First-principles data

InGaZnO4 quenched into the amorphous state at 3 K ps⁻¹, Ga atom (bonded to 5 O at 1.89 to 2.14 Å), undefected host, quenched structure no. 1 | HSE06 on r²SCAN geometries (remark: such values missed their lab check; a learned potential made the glass) | ⁷¹Ga quadrupolar coupling constant C_Q 10.7 MHz